{"formula": "rosiaite-type PbSb2O6", "xc": "G0W0@r²SCAN (with r²SCAN's spin-orbit coupling added)", "calculated least direct gap by G0W0 with spin-orbit coupling [eV]": 4.34, "calculated excess of the least direct gap over the band gap by G0W0 with spin-orbit coupling [eV]": 0.46}
{"formula": "ordered CsSe0.5S0.5", "sg": "P21/c", "xc": "G0W0@r²SCAN (with r²SCAN's spin-orbit coupling added)", "calculated least direct gap by G0W0 with spin-orbit coupling [eV]": 3.87, "calculated excess of the least direct gap over the band gap by G0W0 with spin-orbit coupling [eV]": 0.15}
{"formula": "AlInO3", "sg": "R3c", "xc": "G0W0@r²SCAN (with r²SCAN's spin-orbit coupling added)", "calculated least direct gap by G0W0 with spin-orbit coupling [eV]": 4.80, "calculated excess of the least direct gap over the band gap by G0W0 with spin-orbit coupling [eV]": 0.00}
{"formula": "BAsO3", "sg": "R3", "xc": "G0W0@r²SCAN (with r²SCAN's spin-orbit coupling added)", "calculated least direct gap by G0W0 with spin-orbit coupling [eV]": 7.47, "calculated excess of the least direct gap over the band gap by G0W0 with spin-orbit coupling [eV]": 0.73}
{"formula": "NiAs-type MgSe", "xc": "G0W0@r²SCAN (with r²SCAN's spin-orbit coupling added)", "calculated least direct gap by G0W0 with spin-orbit coupling [eV]": 4.06, "calculated excess of the least direct gap over the band gap by G0W0 with spin-orbit coupling [eV]": 0.04}
{"formula": "Ti4Mg3PbO12", "sg": "R-3", "xc": "G0W0@r²SCAN (with r²SCAN's spin-orbit coupling added)", "calculated least direct gap by G0W0 with spin-orbit coupling [eV]": 5.17, "calculated excess of the least direct gap over the band gap by G0W0 with spin-orbit coupling [eV]": 0.45}
{"formula": "perovskite CaCsH3", "xc": "G0W0@r²SCAN (with r²SCAN's spin-orbit coupling added)", "calculated least direct gap by G0W0 with spin-orbit coupling [eV]": 5.83, "calculated excess of the least direct gap over the band gap by G0W0 with spin-orbit coupling [eV]": 0.00}
{"formula": "RuCa2Cl6", "sg": "C2/m", "xc": "G0W0@r²SCAN (with r²SCAN's spin-orbit coupling added)", "calculated least direct gap by G0W0 with spin-orbit coupling [eV]": 3.91, "calculated excess of the least direct gap over the band gap by G0W0 with spin-orbit coupling [eV]": 0.00}
{"formula": "MoMgTeO6", "sg": "P21212", "xc": "G0W0@r²SCAN (with r²SCAN's spin-orbit coupling added)", "calculated least direct gap by G0W0 with spin-orbit coupling [eV]": 5.04, "calculated excess of the least direct gap over the band gap by G0W0 with spin-orbit coupling [eV]": 0.07}
{"formula": "SrBiO3", "sg": "P21/c", "xc": "G0W0@r²SCAN (with r²SCAN's spin-orbit coupling added)", "calculated least direct gap by G0W0 with spin-orbit coupling [eV]": 2.04, "calculated excess of the least direct gap over the band gap by G0W0 with spin-orbit coupling [eV]": 0.83}
{"formula": "SnTi3Pb2SrBa5O18", "sg": "P1", "xc": "G0W0@r²SCAN (with r²SCAN's spin-orbit coupling added)", "calculated least direct gap by G0W0 with spin-orbit coupling [eV]": 2.35, "calculated excess of the least direct gap over the band gap by G0W0 with spin-orbit coupling [eV]": 0.02}
{"formula": "YTeF", "sg": "P-6m2", "xc": "G0W0@r²SCAN (with r²SCAN's spin-orbit coupling added)", "calculated least direct gap by G0W0 with spin-orbit coupling [eV]": 1.66, "calculated excess of the least direct gap over the band gap by G0W0 with spin-orbit coupling [eV]": 0.00}
{"formula": "CsVF6", "sg": "R-3", "xc": "G0W0@r²SCAN (with r²SCAN's spin-orbit coupling added)", "calculated least direct gap by G0W0 with spin-orbit coupling [eV]": 6.86, "calculated excess of the least direct gap over the band gap by G0W0 with spin-orbit coupling [eV]": 0.03}
{"formula": "MgTe2", "sg": "Pnnm", "xc": "G0W0@r²SCAN (with r²SCAN's spin-orbit coupling added)", "calculated least direct gap by G0W0 with spin-orbit coupling [eV]": 1.80, "calculated excess of the least direct gap over the band gap by G0W0 with spin-orbit coupling [eV]": 0.01}
{"formula": "PbBe2P2O8", "sg": "P21/c", "xc": "G0W0@r²SCAN (with r²SCAN's spin-orbit coupling added)", "calculated least direct gap by G0W0 with spin-orbit coupling [eV]": 7.06, "calculated excess of the least direct gap over the band gap by G0W0 with spin-orbit coupling [eV]": 0.05}
{"formula": "ordered In0.2Al0.8Sb0.8As0.2", "sg": "R3m", "xc": "G0W0@r²SCAN (with r²SCAN's spin-orbit coupling added)", "calculated least direct gap by G0W0 with spin-orbit coupling [eV]": 1.11, "calculated excess of the least direct gap over the band gap by G0W0 with spin-orbit coupling [eV]": 0.00}
{"formula": "Zn2Be8Se7S3", "sg": "P1", "xc": "G0W0@r²SCAN (with r²SCAN's spin-orbit coupling added)", "calculated least direct gap by G0W0 with spin-orbit coupling [eV]": 4.99, "calculated excess of the least direct gap over the band gap by G0W0 with spin-orbit coupling [eV]": 0.21}
{"formula": "AgBi2O6P", "sg": "Pna21", "xc": "G0W0@r²SCAN (with r²SCAN's spin-orbit coupling added)", "calculated least direct gap by G0W0 with spin-orbit coupling [eV]": 3.91, "calculated excess of the least direct gap over the band gap by G0W0 with spin-orbit coupling [eV]": 0.00}
{"formula": "SeO2", "sg": "P21", "xc": "G0W0@r²SCAN (with r²SCAN's spin-orbit coupling added)", "calculated least direct gap by G0W0 with spin-orbit coupling [eV]": 5.48, "calculated excess of the least direct gap over the band gap by G0W0 with spin-orbit coupling [eV]": 0.43}
{"formula": "orthorhombic GeSe", "xc": "G0W0@r²SCAN (with r²SCAN's spin-orbit coupling added)", "calculated least direct gap by G0W0 with spin-orbit coupling [eV]": 0.45, "calculated excess of the least direct gap over the band gap by G0W0 with spin-orbit coupling [eV]": 0.00}
{"formula": "Be2MgN2", "sg": "P63/mmc", "xc": "G0W0@r²SCAN", "calculated least direct gap by G0W0 with spin-orbit coupling [eV]": 5.45, "calculated excess of the least direct gap over the band gap by G0W0 with spin-orbit coupling [eV]": 1.04}
{"formula": "SnTl2As2O6", "sg": "P-3m1", "xc": "G0W0@r²SCAN (with r²SCAN's spin-orbit coupling added)", "calculated least direct gap by G0W0 with spin-orbit coupling [eV]": 4.04, "calculated excess of the least direct gap over the band gap by G0W0 with spin-orbit coupling [eV]": 0.03}
{"formula": "AlLiGeSiN4", "sg": "I-4", "xc": "G0W0@r²SCAN (with r²SCAN's spin-orbit coupling added)", "calculated least direct gap by G0W0 with spin-orbit coupling [eV]": 5.40, "calculated excess of the least direct gap over the band gap by G0W0 with spin-orbit coupling [eV]": 0.27}
{"formula": "ZrV2O7", "sg": "Pa-3", "xc": "G0W0@r²SCAN (with r²SCAN's spin-orbit coupling added)", "calculated least direct gap by G0W0 with spin-orbit coupling [eV]": 4.68, "calculated excess of the least direct gap over the band gap by G0W0 with spin-orbit coupling [eV]": 0.03}